Calculated properties

(110)-oriented silicon with hydrogen surface termination outside the reaction site, band of the bend of SiH bonded to Ge and two Si (mixed with the bend of SiH bonded to three Si; 2 modes per cell) at the reacting site after the step SiH2Cl2(g) → SiHCl2* + H* (at two bonded surface atoms (bare Ge and bare Ge)), 1.3 nm² cell; DFT-PBEsol (remark: the product may have lower forms); ω_harm (intensity-weighted mean) 587 1/cm
reaction of adsorbed cyclo[CCHCH(O)CHCHCH] with adsorbed O to adsorbed cyclo[CCCH(O)CHCHCH] and OH on Ru(10-15); r2SCAN+rVV10//rev-vdW-DF2 (remark: not checked against measurements); ΔE of reaction with adsorbates at infinite separation -0.10 eV
w-AlN, interstitial Cl atom (Cl_i), charge +1, no free-carrier scattering, averaged over directions; HSE06 (partly with r2SCAN force constants) + T-matrix and Boltzmann transport (remark: the same calculation in r2SCAN missed its lab check on dopants that give free carriers; the defect's scattering is probably a little low); critical defect density nc for a 10% loss of lattice thermal conductivity (LTC) at 300 K 3.6e+18 cm⁻³; critical defect density nc for a 50% loss of lattice thermal conductivity (LTC) at 300 K 5.2e+19 cm⁻³
t-ZrO2 (112) slab in vacuum (P42/nmc, 8 cation layers), indexed on a 3.6 × 3.6 × 5.2 Å cell, with 1 NH3 taken up on each face per 37 Å² cell; r2SCAN+rVV10 (remark: not checked against measurements; it may have no barrier to the lower form; sensitive to the arrangement of H; only metastable; the k-mesh can miss a band edge); electron affinity (EA) from the bulk conduction band minimum, higher-vacuum-level face 2.82 eV; electron affinity measured from the bulk EC to the lower of the two surface vacuum levels 2.68 eV
non-crystalline In–Ga–Zn oxide with [In]:[Ga]:[Zn] = 2:1:1, O atom (bonded to 2 In and 1 Ga; 3.08 Å from the defect) at interstitial H (charge -1; as a hydroxyl; nearest metals Ga at 2.5 Å, Ga at 2.6 Å, In at 2.8 Å, Ga at 3.1 Å and Ga at 3.1 Å); LAK on r2SCAN geometries (remark: such values missed their lab check; a learned potential made the glass; it may ionize in a larger cell; metals trap two of the electrons, and in HSE06 such forms are almost never as stable as charge +1; includes a lasting rearrangement of the glass); ¹⁷O C_Q 3.88 MHz
Ti5Si3(0001) slab with one W atom substituted at the Ti site 3.8 Å below its Si/Ti-terminated surface; rev-vdW-DF2 (remark: this method missed its lab check on pure metals; not fully relaxed); ΔE_sub (W from W(s), Ti to Ti(s)) 0.57 eV
non-crystalline In–Ga–Zn oxide with [In]:[Ga]:[Zn] = 1:3:2, Ga atom (bonded to 5 O; 3.48 Å from the defect) at interstitial H (charge -1; as a hydroxyl; nearest metals Zn at 2.4 Å, In at 2.7 Å, In at 2.8 Å, Ga at 2.8 Å and Ga at 3.0 Å); HSE06 on r2SCAN geometries (remark: such values missed their lab check; a learned potential made the glass; it may ionize in a larger cell; metals trap two of the electrons, and in HSE06 such forms are almost never as stable as charge +1; the sign means little, as η is near 1); C_Q(⁷¹Ga) -16.0 MHz
the aqueous equilibrium [Zn(H2O)6]²⁺ + C6H5O⁻ ⇌ [Zn(C6H5O)(H2O)5]⁺ + H2O, ligand, in any protonation state: phenolate; ωB97M-V/SMD//B3LYP-D4 with 12 explicit outer waters plus a DLPNO-CCSD(T) correction found without them (remark: the same calculation in ωB97M-V/SMD missed its lab check; the method's mean absolute error on like measurements is 2.3 log units); log10 of the complex formation constant at 25 °C 3.7
Al3Y [P63/mmc], Al vacancy; r2SCAN + transition-state theory with r2SCAN vibrations (remark: this method missed its lab check on diffusion in compounds); log10 Dd ∥ c (defect diffusivity in cm²/s, T = 300 °C) -9.8
t-HfO2:Gd (P42/nmc) with 12.5% Gd on the cation sublattice and 3.12% charge-compensating V_O on the O sublattice, clamped to the polar phase's (001) plane at -2% biaxial strain, in its own lowest orientation, one quasi-random Hf28Gd4O62 cell; DFT-PBEsol (remark: the same calculation in r2SCAN+rVV10 missed its lab check; the tetragonal cell is distorted, and is tetragonal only on average); direction-averaged clamped-strain static permittivity 29.8; out-of-plane static k value at fixed strain (4-fold axis perpendicular to the film plane) 28.5; ε_min^S (static, smallest principal value) 28.0; ε2^S (static, ε1^S ≤ ε2^S ≤ ε3^S, principal values) 30.1; highest principal component of the static clamped-strain permittivity 31.2
zircon-type HfSiO4, B-on-Si substitution neighboring an interstitial H atom (B_Si–H_i), charge 0, C1 symmetry; HSE06 at r2SCAN's lattice; H–O bond length at the defect 0.966 angstrom; H...O separation between the hydrogen of the defect and the closest acceptor it points towards 2.177 angstrom; mean B–O distance (defect B to 3 O neighbours) 1.394 angstrom
4H-SiC, interstitial Mg atom (Mg_i); DFT-HSE06; r_min(Mg–C), charge state q = +2 2.03 angstrom
adsorbate-free Mo (110) facet, C atom (in CH3; bonded to 3 H, and to 3 Mo of the surface) of the adsorbed product of the step GaMe3 → GaMe2* + Me*, coverage 0.89 per nm²; r2SCAN ΔSCF on r2SCAN+rVV10 geometries (remark: not checked against measurements; the product may have lower forms); shift in carbon 1s binding energy from that of carbon bonded to 3 H and Ga in trimethylgallium vapour, on adding the work function of the surface without the adsorbate -0.74 eV; initial-state part of the C 1s shift (relative to C bonded to 3 H and Ga in gaseous GaMe3, after adding the adsorbate-free surface's work function) 2.31 eV; final-state (screening) part of the C 1s shift (relative to C bonded to 3 H and Ga in gaseous GaMe3, after adding the adsorbate-free surface's work function) -3.05 eV
OH-terminated amorphous SiO2 (4.1 OH nm⁻²), reaction C6H15OSi* + H* → C6H16OSi at a full inhibitor layer of butyl(dimethylamino)dimethylsilane (bound by SiMe2(nBu)(NMe2) + H* → SiC6H15* + C2H7N; 2.1 per nm²), 1.45 nm² cell; optB88-vdW//r2SCAN+rVV10 (remark: r2SCAN+rVV10 missed its lab check on layers' densities and losses; one patch of a glass that a learned potential made; the slab has a lower form); reaction energy before product desorption 1.90 eV; ΔE_rxn to the separated products 3.21 eV; gaseous product desorption energy 1.31 eV
V_Zn at a (21-30) 180° domain wall in wurtzite ZnO, an IDB* with a kink every 2½ cells, whose step moves those kinks, charge -2, one defect per 89 Å² of wall; r2SCAN on r2SCAN+rVV10 geometries (remark: not checked against measurements; uncorrected for its images' field, which can attract the wall); energy of attraction between the defect and the domain wall (negative if they repel) 0.347 eV; absolute value of the defect energy difference between the two domains 0.000 eV
gaseous SiF(SH)⁺, doublet, cation of: fluoro(sulfanyl)silicon; ωB97X-D3(BJ); harmonic vibrational frequency of mode 1 of 6 (ascending order) 214 1/cm; harmonic vibrational frequency of mode 2 of 6 (ascending order) 322 1/cm; harmonic vibrational frequency of mode 3 of 6 (ascending order) 554 1/cm; harmonic vibrational frequency of mode 4 of 6 (ascending order) 798 1/cm; harmonic vibrational frequency of mode 5 of 6 (ascending order) 1019 1/cm; harmonic vibrational frequency of mode 6 of 6 (ascending order) 2684 1/cm
bare TiN(100), MoOCl4 adsorbed on a full inhibitor layer of ethanol (bound by EtOH → C2H5O* + ½ H2; 6.7 per nm²), less one molecule per cell,, 1.78 nm² cell; r2SCAN+rVV10; nearest-neighbour distance from the molecule's Cl to surface Ti 2.39 angstrom; nearest-neighbour distance from the molecule's O to surface Ti 1.74 angstrom; precursor Mo height above the top non-hydrogen atom of the undisturbed layer -1.2 angstrom; net Bader charge of the adsorbed molecule -1.43 e
bare (111) face of platinum, reaction Hf(NMe2)4 → C8H23HfN4* + H* (by C-H scission; Hf(NMe2)4 = tetrakis(dimethylamido)hafnium) at a full inhibitor layer of 3-hexyne (bound by hexyne → C6H9* + ½ H2; 3.0 per nm²), 1.67 nm² cell; rev-vdW-DF2//r2SCAN+rVV10 (remark: not checked against measurements); transition-state energy relative to the separated reactants 0.83 eV; activation barrier from the adsorbed state 1.48 eV; change in transition-state energy on inhibition, inhibited minus uninhibited, most favourable site on each surface 3.59 eV
As substituting for Si at the (011) twin boundary in MnP-type NiSi, one solute atom per 0.66 nm²; DFT-PBEsol (remark: not checked against measurements); Rice-Wang change in work of separation per solute atom, solute at its most stable site on either fracture surface (negative if embrittling) -1.26 eV
the gas-phase reaction GaEtCl2 → GaHCl2 + C2H4; ωB97M-V//PBE0-D3(BJ) (remark: not checked against measurements); ΔrH(298 K) 124.8 kJ mol⁻¹; Gibbs free energy of reaction at 298 K and 1 bar 82 kJ mol⁻¹; Gibbs free energy of reaction at 500 K and 1 bar 52 kJ mol⁻¹; Gibbs free energy of reaction at 700 K and 1 bar 21 kJ mol⁻¹
a-InZnO (In:Zn = 1:1), In atom (bonded to 5 O and 1 H; to 5 O without the defect; 2.08 Å from the defect) at an O vacancy holding one H (charge +1; as H on metal; the missing O was bonded to 4 In; nearest metals In at 2.1 Å, In at 2.2 Å, In at 2.2 Å, In at 2.4 Å and Zn at 3.5 Å); DFT-r2SCAN (remark: not checked against measurements; a learned potential made the glass; without the cell's charged background, about 0.2 eV higher per unit of positive charge; with the core hole its sign may differ); initial-state indium 1s core-electron binding energy minus its mean value in the film without defects 0.32 eV; initial-state contribution to the In 1s binding energy shift, referenced to the same atom with no defect present 0.21 eV
wurtzite BeO, interstitial F atom (F_i), charge -1, no free-carrier scattering, 1e20 defects/cm³; r2SCAN + T-matrix and Boltzmann transport (remark: this method missed its lab check on dopants that give free carriers; the defect's scattering is probably a little low); average phonon-defect scattering rate at 3 THz 2.7 ns⁻¹; average phonon-defect scattering rate at 4 THz 10 ns⁻¹; average phonon-defect scattering rate at 6 THz 110 ns⁻¹; average phonon-defect scattering rate at 8 THz 280 ns⁻¹; average phonon-defect scattering rate at 12 THz 170 ns⁻¹; average phonon-defect scattering rate at 16 THz 190 ns⁻¹
YAG (Y3Al5O12) [Ia-3d], Na-on-Y substitution (Na_Y); DD-RSH-CAM; r_min(Na–O), charge state q = 0 2.32 angstrom; Na displacement from the ideal lattice site, charge state 0 0.13 angstrom; r_min(Na–O), charge state q = -1 2.31 angstrom; Na displacement from the ideal lattice site, charge state -1 0.13 angstrom; r_min(Na–O), charge state q = -2 2.39 angstrom; Na displacement from the ideal lattice site, charge state -2 0.00 angstrom
NiAl [Pm-3m], Mn-on-Ni substitution (Mn_Ni); DFT-r2SCAN (remark: it's magnetic in only some functionals); Ω_rel (supercell size: 216 sites) 4.9 Å3; d_min(defect–Al) 2.55 angstrom; net atomic charge of the Mn defect atom from Bader analysis -0.76 e; m_loc(Mn defect), sign relative to the total moment of the cell 3.13 μ_B